{"compound": "In8Ge3", "space_group": "C2/m", "system": "+2.4% biaxial strain in the (001) plane", "method": "BEEF-vdW", "remark": "doubtful", "density of states within about 0.4 eV of the Fermi energy [states/eV per atom]": 0.457}
{"compound": "Ag₉NiTa₂", "space_group": "P4/mmm, #123", "method": "r2SCAN+rVV10", "density of states within about 0.4 eV of the Fermi energy [states/eV per atom]": 0.781, "spin polarisation near the Fermi level [%]": 14.52, "largest local magnetic moment (spin contribution) [μB]": 1.395}
{"compound": "TaTiW2Mo2", "space_group": "I4/mmm", "method": "rMS-RPBEl", "density of states within about 0.4 eV of the Fermi energy [states/eV per atom]": 0.791}
{"compound": "O₉Pb₃RuTiZr", "space_group": "Amm2, #38", "system": "+2.4% (100) biaxial strain, out-of-plane dimension fixed", "method": "DFT-r2SCAN", "density of states within about 0.4 eV of the Fermi energy [states/eV per atom]": 0.120, "spin polarisation near the Fermi level [%]": -91.23, "largest local magnetic moment (spin contribution) [μB]": 1.214, "E_strain [meV per atom]": 12.91, "average in-plane stress (tensile positive) [GPa]": 5.937}
{"compound": "In2Al6N4Sb3As", "space_group": "Cm", "system": "on the lattice of Ga2Al6N4Sb3As", "method": "DFT-r2SCAN", "density of states within about 0.4 eV of the Fermi energy [states/eV per atom]": 0.259}
{"compound": "C₂Mg₂NbZr₃", "space_group": "P6̄m2, #187", "method": "DFT-HSE06", "density of states within about 0.4 eV of the Fermi energy [states/eV per atom]": 0.486}
{"compound": "ordered Sc₄Sn₀.₅Ge₁.₅N", "space_group": "Amm2, #38", "method": "r2SCAN+SOC", "density of states within about 0.4 eV of the Fermi energy [states/eV per atom]": 0.651}
{"compound": "Ca₂CoO₃", "space_group": "Immm, #71", "system": "lattice parameters set to Ca₂MnO₃ values", "method": "DFT (LDA)", "density of states within about 0.4 eV of the Fermi energy [states/eV per atom]": 0.695, "largest local magnetic moment (spin contribution) [μB]": 2.408}